At the r²SCAN+rVV10 level, SiP [P6₃/mmc, #194] shows a modulus of rigidity of 30 GPa and an elastic modulus of 73 GPa. According to r²SCAN+rVV10, TiCu₂Rb₂Se₄ [P4₂/mcm, #132] has a modulus of rigidity of 21 GPa and an elastic modulus of 52 GPa. According to r²SCAN+rVV10, PtS₂O₈ [C2/m, #12] has a modulus of rigidity of 12 GPa and an elastic modulus of 30 GPa. According to r2SCAN, Hf₂N₂Te [Immm, #71] has a modulus of rigidity of 59 GPa and an elastic modulus of 152 GPa. According to r2SCAN, PdTlF₅ [P2₁2₁2₁, #19] has a modulus of rigidity of 9 GPa and an elastic modulus of 23 GPa. According to r2SCAN, LiAl₄O₈H₃ [R3m, #160] has a modulus of rigidity of 79 GPa and an elastic modulus of 199 GPa. According to r²SCAN+rVV10, In₄S₃ [Pnnm, #58] has a modulus of rigidity of 20 GPa and an elastic modulus of 50 GPa. According to r2SCAN, SiC [P6cc, #184] has a modulus of rigidity of 144 GPa and an elastic modulus of 339 GPa. As measured, SiC (α, P63mc) has a shear modulus of 179 GPa and a Young's modulus of 390 GPa (ceramic, sintered). At the r2SCAN level, MgSnAsP [I212121] shows a modulus of rigidity of 27 GPa and an elastic modulus of 71 GPa. According to r2SCAN, Mn₂SiS₄ olivine has a modulus of rigidity of 31 GPa and an elastic modulus of 80 GPa. According to r2SCAN, Ir₃Co₂Fe₃ [R-3m, #166] has a modulus of rigidity of 108 GPa and an elastic modulus of 282 GPa. At the r²SCAN+D4 level, Ga₂CuF₇ [C2/c, #15] shows a modulus of rigidity of 27 GPa and an elastic modulus of 64 GPa. According to r²SCAN+U, AlGa₃Mn₂O₈ [R-3m, #166] has a modulus of rigidity of 73 GPa and an elastic modulus of 194 GPa. According to r²SCAN+U, VTiPb₂O₆ [Pmm2, #25] has a modulus of rigidity of 46 GPa and an elastic modulus of 114 GPa. At the r2SCAN level, SnCdKRb [Pmmn, #59] shows a modulus of rigidity of 8 GPa and an elastic modulus of 20 GPa. According to r²SCAN+rVV10, Hg₃MgS₄ [I-42m, #121] has a modulus of rigidity of 15 GPa and an elastic modulus of 40 GPa. According to r²SCAN+U, Ti₂O₂Te [P4₂/nmc, #137] has a modulus of rigidity of 48 GPa and an elastic modulus of 127 GPa. At the r²SCAN+rVV10 level, SbAsSe₃ [P2₁/c, #14] shows a modulus of rigidity of 14 GPa and an elastic modulus of 34 GPa. At the r2SCAN level, TaHfCP [R3m, #160] shows a modulus of rigidity of 159 GPa and an elastic modulus of 385 GPa. According to r2SCAN, GaTlCs₆Sb₄ [Cm, #8] has a modulus of rigidity of 4 GPa and an elastic modulus of 11 GPa. At the r²SCAN+U level, LiCoPO₄F [P-1, #2] shows a modulus of rigidity of 53 GPa and an elastic modulus of 133 GPa. At the r2SCAN level, GaAgGeSiAs₄ [I-4, #82] shows a modulus of rigidity of 38 GPa and an elastic modulus of 96 GPa. According to r2SCAN, CoZn₅Cu₄S₁₀ [R3m, #160] has a modulus of rigidity of 26 GPa and an elastic modulus of 71 GPa. According to PBEsol, TiNb4BeZn2 [I4/mcm] has a modulus of rigidity of 60 GPa and an elastic modulus of 161 GPa. At the r²SCAN+rVV10 level, Cd₃HgSe₄ [P-43m, #215] shows a modulus of rigidity of 14 GPa and an elastic modulus of 38 GPa. At the r2SCAN level, Al₅LiS₈ [I-4m2, #119] shows a modulus of rigidity of 27 GPa and an elastic modulus of 69 GPa. At the r²SCAN+U level, MoS₂O₄ [P4/nmm, #129] shows a modulus of rigidity of 46 GPa and an elastic modulus of 119 GPa. According to r²SCAN+U, Mg2FeGaAl2O8 [Imm2] has a modulus of rigidity of 105 GPa and an elastic modulus of 268 GPa. According to PBEsol, Re₂MoTi [Fm-3m, #225] has a modulus of rigidity of 143 GPa and an elastic modulus of 369 GPa. According to r²SCAN+U, BeVO2 [P3m1] has a modulus of rigidity of 90 GPa and an elastic modulus of 231 GPa. At the PBEsol level, CdCa₃O [Pm-3m, #221] shows a modulus of rigidity of 28 GPa and an elastic modulus of 71 GPa. According to r²SCAN+U, TiAg₂O₃ [P6₃cm, #185] has a modulus of rigidity of 33 GPa and an elastic modulus of 87 GPa.